First-principles data

Compound & Space group & System & experimental value & Theory & Result \\
\hline
Ta$_4$Os & I4/m & - & - & DFT-r2SCAN & shear modulus 93 GPa; Young's modulus 248 GPa \\
(231)-oriented Nb$_{12}$Si$_{11}$B surface & Amm2 & - & - & DFT-r2SCAN & surface energy 1.51 J/m2 \\
Cs8PdI6 & Pm-3m & - & - & r2SCAN+rVV10 & energy of formation -1.40 eV/atom \\
Ag$_2$CuPSe$_4$ & I-4 & - & - & DFT-r2SCAN & theoretical band gap 0.63 eV \\
Ba$_5$Al$_4$Ge$_2$O$_7$ & P-31c & - & - & DFT-HSE06 & theoretical least direct gap 0.98 eV; theoretical band gap with spin-orbit coupling 0.79 eV \\
(211)-oriented Nb$_4$CoGa surface & P4/mcc & spin-unpolarized & - & DFT-r2SCAN & work function 4.34 eV \\
copper monotelluride & P-3m1 & - & CuTe (Pmmn): cohesive energy 578 kJ/mol (heats of formation); CuTe (orthorhombic, Pmmn): density 7.09 g/cm³ (298 K) & r2SCAN+rVV10 & density 6.76 g/cm³; energy above competing phases 8 meV/atom; cohesive energy 3.38 eV/atom; states at Fermi level 0.52 per eV per atom \\
(110)-oriented hollandite titanium dioxide surface & I4/m & on: cation & - & DFT-r2SCAN & adsorption energy of H2O on a metal or metalloid ion -0.86 eV; adsorption energy of NH3 on a metal or metalloid ion -1.06 eV; adsorption energy of H2O on a metal or metalloid ion less that of NH3 0.21 eV \\
AgMg$_3$GaTe$_5$ & C222$_1$ & - & - & r2SCAN+rVV10 & bulk modulus 42 GPa \\
Hg$_2$CdSe$_2$S & Cmc2$_1$ & - & - & HSE06+D3 & net moment 0.00 μB/atom \\
Hf26Co & I23 & - & - & DFT-r2SCAN & density 13.22 g/cm³; energy above competing phases 82 meV/atom; states at Fermi level 0.82 per eV per atom \\
MgWO4 & P-1 & interstitial He & - & DFT-r2SCAN & binding energy of one added He atom -0.63 eV; volume that one added He atom takes up 11.1 Å³; change of the cell's net moment with one He atom added 0.00 μB \\
Ga$_{16}$Al$_{15}$Si$_2$As$_{31}$ & R3m & - & - & HSEsol & theoretical band gap 0.43 eV \\
ZnWN$_2$ & R3m & elements: metals & - & DFT-r2SCAN & energy of the cheapest swap of two unlike atoms 6.18 eV \\
Sr2PdC6H3 & P-3c1 & - & - & r2SCAN+rVV10 & energy of formation -0.15 eV/atom \\
Tc3Co & Pmmn & (001) surface & - & DFT-r2SCAN & surface energy 2.74 J/m2 \\
R8 tin & - & - & - & PBEsol, with faces that a learned potential relaxed and DFT didn't & formation energy of a 5 nm particle, from slabs that a learned potential relaxed and DFT didn't 0.225 eV per atom \\
Mn$_4$V$_2$O$_9$ & P-3c1 & - & - & r2SCAN+U & energy of formation -2.21 eV/atom \\
Al$_2$SnS$_4$ & Pccn & - & - & r2SCAN+rVV10 & energy of formation -1.02 eV/atom \\
CsBa2Sr(CN2)(N3)F4 & Cmme & - & - & r2SCAN+rVV10 & net moment 0.00 μB/atom \\
(01-11)-oriented hexagonal lanthanum oxide surface & P-3m1 & slab: large & - & the study of adsorption in HSE06 (starting from r2SCAN's structures) & adsorption energy of OH by HSE06 1.25 eV \\
Cu$_3$Ge$_2$Nb$_2$O$_{12}$ & Pn-3 & - & - & r2SCAN+U & volume 10.4 Å³/atom \\
Sn$_4$SF$_6$ & R3 & - & - & r2SCAN+rVV10 & bulk modulus 25 GPa \\
Mg4SnAs4 & Pnma & - & - & r2SCAN+rVV10 & energy of formation -0.56 eV/atom \\
Pd$_5$Pb$_3$ & Pmmn & - & - & DFT-r2SCAN & density 12.62 g/cm³; cohesive energy 3.90 eV/atom; states at Fermi level 0.47 per eV per atom \\
K$_6$Na$_6$C$_{28}$H$_9$ & P3 & - & - & r2SCAN+rVV10 & energy of formation -0.09 eV/atom \\
Ba$_2$CeYTi$_2$N$_6$ & P-1 & - & - & DFT-r2SCAN & energy of formation -1.60 eV/atom \\
(001)-oriented ScHf$_6$Zr$_3$N$_{12}$ surface & P2/m & - & - & DFT (LDA) & surface energy 1.61 J/m2 \\
LiCaAs & P4/nmm & - & - & r2SCAN+rVV10 & shear modulus 38 GPa; Young's modulus 91 GPa \\
(011)-oriented Sc$_2$SeS$_2$ surface & Immm & - & - & DFT-r2SCAN & ionization energy 6.22 eV \\
TiZnAl5As7 & P1 & - & - & r2SCAN+rVV10 & net moment 0.00 μB/atom \\
Zr$_3$O$_3$N$_2$ & C2 & - & - & DFT-r2SCAN & energy of formation -2.86 eV/atom \\